An yttrium–germanium defect pair (Y_La–Ge_La) in hexagonal La₂O₃ (Q = 0, S = 1/2, point group ~Cs) was studied in DFT-HSE06 (remark: this charge is never the stable one), where its net spin on all the Ge atoms equals 0.44 electrons, its net spin on all the La atoms equals 0.05 electrons, its net spin on all the O atoms equals 0.50 electrons and its net spin on all the Y atoms equals 0.00 electrons. Within PBEsol on HSE06 geometries, Hf on Ge's site next to Hf on Ge's site in alpha-quartz GeO2 (space group P3121) (charge +1, spin 1/2, about C1 symmetry) (remark: a lower, rearranged state exists) is found to have a net spin on all the Ge atoms of 0.00 electrons, a net spin on all the Hf atoms of -0.02 electrons and a net spin on all the O atoms of 1.03 electrons.